HSE06 on r²SCAN+rVV10 geometries gives polar o-HfO2 co-doped on the cation sublattice with La (6.25%) and Ta (6.25%) ((001) epitaxial film, biaxial strain of +2%, alloy modelled by one Hf28La2Ta2O64 SQS, spatially uniform switching via a tetragonal structure) (remark: the tetragonal structure is no minimum here, so the path may pass by others) a calculated VBM–CBM gap (at the transition state) of 5.6 eV.
PBEsol gives Y at the Σ17 (530)[001] symmetrical tilt grain boundary in body-centred cubic Mo (one solute per 0.87 nm² of boundary area) (remark: only its sign in r2SCAN was checked against measurements) a Rice-Wang change in work of separation per solute atom, solute at its most stable site on either fracture surface (negative if embrittling) of -2.15 eV.